| formula | space group | case | theory | remark | result |
|---|---|---|---|---|---|
| gas-phase dissociative ionization e⁻ + HfCp2(OMe)2 → HfCp2(OMe)⁺ + OCH3 + 2 e⁻ | - | - | ωB97M-V//ωB97X-D3(BJ) | not checked against measurements | thermodynamic threshold (T = 0 K) 9.70 eV |
| gas-phase dissociation SiEt(OMe)2⁺ → SiEt(OMe) + OCH3⁺ (rearranged) | - | - | ωB97M-V//ωB97X-D3(BJ) | not checked against measurements | E_diss at 0 K 4.61 eV |
| gas-phase ion-pair formation e⁻ + AlH2(OiPr) → AlH2⁻ + OiPr⁺ (rearranged) + e⁻ | - | - | r2SCAN-D4//ωB97X-D3(BJ) | not checked against measurements | thermodynamic threshold (T = 0 K) 9.48 eV |
| TiCl₄ adsorbate on a substrate-free MoSe₂ monolayer | - | associative (non-dissociative) adsorption at 0.66 nm⁻² | r2SCAN+rVV10 | - | total Bader charge summed over the adsorbate atoms, net of nuclear charge -0.03 e; vacuum-level change caused by the adsorbate 0.01 eV |
| gaseous IrCl3(NH2)⁺ | - | singlet, cation of: amidotrichloroiridium | ωB97X-D3(BJ) | - | vibrational zero-point energy 0.855 eV; lowest normal-mode frequency (harmonic) 100 cm⁻¹; max. harmonic vib. freq. 3596 cm⁻¹ |
| hydroxylated monoclinic ZrO2(-111), with 4.5 bridging OH per nm² | - | reaction O-H* + WF6 → O-WF5* + HF (first ligand exchange), 1.33 nm² supercell | HSE06-D3(BJ)//r2SCAN+rVV10 | r2SCAN+rVV10 missed its lab check on barriers; other bonds change too | activation barrier (from the start of the path) 0.86 eV; transition-state energy relative to the separated reactants -2.01 eV; E_a,rev (from adsorbed products) 1.27 eV |
| Si₂H₆ adsorbed on the Mo(110) surface precovered with 10.7 × 10^14 O atoms/cm² | - | surface cell area 1.12 nm² | rev-vdW-DF2 | the layer rearranges into a higher form than its reference, and a lower one may exist; an adsorbate has partly split; an adsorbed state may be short-lived; it may split as it lands; the layer has a lower arrangement that the search missed | q_Bader(ads) -0.22 e; work function change upon adsorption, ΔΦ -0.20 eV; highest harmonic wavenumber of the adsorbate 2166 cm⁻¹ |
| F-terminated m-HfO₂(1̄11) (18.3 F nm⁻²) | - | surface Hf atom (bonded to 3 O and 4 F, and to O of the adsorbate; 2.1 Å below the adsorbate-free surface's top heavy atom) beside intact adsorbed MoO2Cl2, at a coverage of 0.76/nm² | HSE06 ΔSCF on r2SCAN+rVV10 geometries | its lab check passed, but had no case like this; the surface is metastable, as it has a lower form; a bond of the surface opens; less sure for a transition metal in a compound | ΔBE(Hf 4f7/2) vs. the substrate peak 0.95 eV |
| gaseous SeOCl | - | name: chlorooxoselenium | ωB97M-V//ωB97X-D3(BJ) | a ground state's spin is unsure | Cl 3p contribution to the orbital occupied by the extra electron at the optimized anion geometry 74 %; Se 4p contribution to the orbital occupied by the extra electron at the optimized anion geometry 20 %; O 2p contribution to the orbital occupied by the extra electron at the optimized anion geometry 5 %; r_rms (added-electron orbital, anion at its optimized geometry) 1.9 angstrom |
| alpha-quartz SiO2 | P3221 | N on O's site, in its lowest form at each charge | DFT-HSE06 | not checked against measurements | relaxation volume ΔV_rel of the +1 charge state, Fermi energy at the valence band edge 3.4 Å³; defect relaxation volume in charge state +1 at E_F = E_CBM 20.2 Å³ |
| Mg5 cluster on W(110) | - | lowest-energy structure found, unreacted with the surface | DFT-PBEsol | the same calculation in r2SCAN+rVV10 missed its lab check | average adatom–adatom binding energy per atom of the cluster, isolated-adatom reference (positive = attractive) 0.09 eV; adatom detachment energy (one atom, final state an isolated adatom) 0.18 eV; formation energy per atom relative to the bulk metal -0.65 eV; per-atom atomization energy of the supported cluster, to free atoms and the bare surface 2.36 eV; dissociation energy into adsorbed 3-atom and 2-atom clusters 0.25 eV |
| gaseous AlHPh | - | name: hydrido(phenyl)aluminium | ωB97M-V//ωB97X-D3(BJ) | - | Al 3p contribution to the orbital occupied by the extra electron at the optimized anion geometry 49 %; Al 3s contribution to the orbital occupied by the extra electron at the optimized anion geometry 32 %; H 1s contribution to the orbital occupied by the extra electron at the optimized anion geometry 8 %; C 2p contribution to the orbital occupied by the extra electron at the optimized anion geometry 5 %; share of the attached electron's orbital in the relaxed anion not accounted for by the isolated atoms' occupied shells 4 %; r_rms (added-electron orbital, anion at its optimized geometry) 2.0 angstrom |